Simulation summary

ilmenite-type SnZnO3 was studied in MACE-MPA-0 (machine-learned potential), where its V/N equals 11.9 Å³/atom.